rhombohedral MnNiSTe (R3m, no. 160), Vac_Te×, 28-site supercell
functional: r2SCAN+rVV10
remark: doubtful: the cells may be in different spin or electronic states, so their differences needn't come from the stated change
density of states within about 0.4 eV of the Fermi level: 0.439 states/eV per atom
spin polarisation near the Fermi level: 44.16 %
net spin moment of the cell: 29 μB